Computed values

PET-OMat-S (machine-learned potential) predicts that hexagonal CoAuAl6 in P-6m2, hexagonal has a lowest zone-center optical phonon frequency (negative if imaginary) of -125.0 cm⁻¹.

revPBE+D3(BJ) gives Al2NAs in R3m (on the lattice of Al2NP) a density of states within about 0.2 eV of the Fermi energy of 0.171 states/eV per atom and a Fermi velocity averaged over the Fermi surface of 5.143 10⁵ m/s.

PET-OMAD-S (machine-learned potential) predicts that SnSc2Te4 in I-4m2 (remark: without LO-TO splitting) has a highest phonon wavenumber at q = 0 (without LO–TO splitting) of 219 cm⁻¹.

MACE-MPA-0 (machine-learned potential) gives monoclinic AgAl3 in C2/m, monoclinic (relaxed from P-1) a ΔH_f of 0.00 eV per atom.

DFT-PBE gives trigonal TaNb2N3 in P-3m1, trigonal a density of states within about 0.2 eV of the Fermi energy of 0.419 states/eV per atom.

PET-OMat-S (machine-learned potential) predicts that tetragonal Ba2ScNbO6 in P4/mmm, tetragonal ([110] axis strained uniaxially by +2%) has a volume per atom of 14.7 Å3/atom.

DFT (LDA) gives hexagonal BaZnGeSb2 in P-6m2, hexagonal a density of states within about 0.2 eV of the Fermi energy of 0.450 states/eV per atom.

DFT-PBE gives CaB2PtO6 in R-3 (+1.5% biaxial strain in the (10-10) plane, other dimensions held) a computed energy band gap of 2.11 eV.

DFT-PBEsol gives HfWTi2O8 in Pmmm (+2.4% biaxial strain in the (001) plane, other dimensions held) a mean nearest-neighbour distance of 2.018 angstrom, a shortest W–X distance (X in the first shell) of 1.989 angstrom and a largest W–ligand distance in the first coordination shell of 2.016 angstrom.

DFT-HSE06 gives cubic Mg3ZnO4 in Pm-3m, cubic a computed min. direct gap of 4.939 eV.

DFT-PBEsol predicts that monoclinic Ge2GaSb3Te4Se4 in Cm, monoclinic has a density of 6.066 g/cc, a mean nearest-neighbour distance of 2.693 angstrom, an a-axis length of 12.55 angstrom, a unit-cell parameter b of 5.709 angstrom, a lattice parameter c of 11.96 angstrom and a ∠(a, c) of the conventional cell of 116.0 deg.

Measurements on Mn3SnN (perovskite, Pm-3m) find a saturation moment per atom of 0.396 μB (ferromagnetic, per Mn atom). RPBE predicts that Mn3SnN in R-3m has a magnetic moment of 0.00 Bohr magnetons per atom.